Calculated properties

* 4H-ZnS, started as P63mc: PBEsol computed lowest direct band-gap energy E_dir 2.123 eV [experiment: band gap 3.85 eV (4H)]
* LuReNiAl (space group #216): PBE average DOS within approximately ±0.2 eV of the Fermi level 0.800 states/eV per atom
* CdBe4S3Se2 (space group #160): PBEsol ε(0) 8.3
* Fe2Ru3Ni3 (space group #47), -2.4% uniaxial strain along [010]: PBEsol a 3.607 Å, lattice parameter b 3.528 Å, lattice parameter c 7.338 Å, crystallographic density D_x 10.51 g/cm3, mean nearest-neighbour distance 2.523 Å, minimum distance from Ni to its nearest neighbors 2.523 Å
* Ba2SrHf3O9 (space group #123): SevenNet-l3i5 (machine-learned potential) bulk modulus 160 GPa
* Ba2AlTaO6 (space group P4/mmm): LDA (remark: doubtful) electron effective mass m* 0.40 m0
* CdZn5O6 (space group #156): PBEsol cell volume per atom 12.4 Å3/atom
* PbS, sheet: PBEsol electron effective mass m* 0.15 m0